a Hf6 In1 N1(11-20) slab [R-3] (4.2 Å slab) was studied in PBEsol, where its specific surface energy equals 2.06 J/m^2. Within HSE06, an As1 S2 Sc3(10-10) slab [P-3m1] (9.6 Å slab) (remark: doubtful: it includes the strain energy of another functional's geometry) is found to have a specific surface energy of 1.17 J/m^2. a Hf2 Ir1(1 0 0) slab [I4/mmm] (6.5 Å slab) was studied in PBEsol, where its specific surface energy equals 2.60 J/m^2. The (010) surface of Ba2CN2Br2 [C2/m] (4.6 Å film) was studied in r2SCAN, where its specific surface energy equals 0.33 J/m^2. The (010) surface of Cs2Cu2SSe [Amm2] (10.7 Å film) was studied in r2SCAN, where its specific surface energy equals 0.28 J/m^2. a Mg2 S3 Te1 Zn2(0 1 0) slab [Cm] (10.0 Å slab) was studied in PET-MAD-S 1.6 (machine-learned potential), where its specific surface energy equals 0.42 J/m^2. Within OFR2, a Ni1 Sn2(1 0 0) slab [Pnma] (10.1 Å slab) (remark: doubtful: it includes the strain energy of another functional's geometry) is found to have a specific surface energy of 0.91 J/m^2. Within PET-OMat-S (machine-learned potential), a C3 Si2 W1(1 0 0) slab [I-4m2] (4.7 Å slab) is found to have a specific surface energy of 1.89 J/m^2.